Simulation summary

compound, symmetry, expt., theory, energy of formation [eV/atom]
Ta₈Cu₇Hg₂, I4/mmm, -, DFT-r2SCAN, 0.10
Zr₄W₃Mo₃Si₂, P6̄m2, -, DFT-r2SCAN, -0.33
Cu₂MoO₄, P4/nbm, -, DFT-HSE06, -1.27
Sc₃CuZn₂N, Fd3̄m, -, DFT-r2SCAN, -0.87
KCa₂Ta₃O₁₀, P2₁/c, -, DFT-r2SCAN, -3.18
Mg₃HgS₂Br₄, C2/m, -, DFT-HSE06, -1.37
Ag8Cd3MnSn4Te12S4, Pm, -, r2SCAN+rVV10, -0.27
calcium ferrite-type CaAl₂O₄, Pnma, CaAl2O4 (P21/c): formation enthalpy = -556.18 kcal/mol (298 K), DFT-r2SCAN, -3.29